* low-density a-SiO2, reaction Si-O + HCl → Si-Cl + H-O of one molecule with one Si-O bond, in the final state of the reaction at Si in 4-fold O coordination, cleaving a typical 1.62 Å bond to O that linked 2 Si at an angle of 129°: r²SCAN+rVV10 (remark: the glass is a bond-switching model) internuclear distance r between the attacked silicon and the leaving oxygen 2.86 Å, distance of the molecule's chlorine atom from the attacked silicon atom 2.05 Å, d(Cl_molecule–H_transferred) 2.41 Å, distance between the leaving O and the transferred H 0.97 Å
* amorphous Si40O70 cell representing SiOₓ at x = 1.75, reaction Si-O + HBr → Si-Br + H-O of one molecule with one Si-O bond, at one 1.65 Å bond picked for a low transition state, with the attacked Si bonded to 3 O and 1 Si, and the leaving O to 2 Si at an angle of 135° to the bond, in the product: r²SCAN+rVV10 (remark: the glass is a bond-switching model) internuclear distance r between the attacked silicon and the leaving oxygen 3.09 Å, distance of the molecule's bromine atom from the attacked silicon atom 2.25 Å, d(Br_molecule–H_transferred) 3.26 Å, distance between the leaving O and the transferred H 0.97 Å